(100) ordered Hf0.5Ti0.5N surface [P4/nmm], 9.4 Å thick film by DFT-PBE → E_surf 2.5 J/m²
(110) β-LiPb surface [Pm-3m], 12.6 Å thick film by DFT-PBE → E_surf 0.4 J/m²
Mg2Ag [I4/mmm], (001) surface, 10.1 Å film by SevenNet-0 (machine-learned potential) → E_surf 0.5 J/m²
In (indium) [I4/mmm], (001)-oriented surface, 15.7 Å thick film by PET-OMat-S (machine-learned potential) → E_surf 0.4 J/m² [experimental value: In (I4/mmm): mean surface energy 0.674 J/m² (high temperature, near melting point)]
Au-Ag compound AuAg3 [C2/m], (001)-oriented surface, 9.8 Å thick film by DFT-PBE (remark: doubtful: it includes the strain energy of another functional's geometry) → E_surf 0.8 J/m²
WMo2C3 [P-6m2], (11-20) surface, 4.3 Å film by r2SCAN+SOC (remark: doubtful: it includes the strain energy of another functional's geometry) → E_surf 3.8 J/m²
MgIn2TiN4 (magnesium indium titanium nitride) [P-6m2], (11-20)-oriented surface, 5.3 Å thick film by PET-OMat-S (machine-learned potential) → E_surf 1.4 J/m²
CsCNS [Pnma], (100) surface, 8.2 Å film by DFT-PBE → E_surf 0.1 J/m²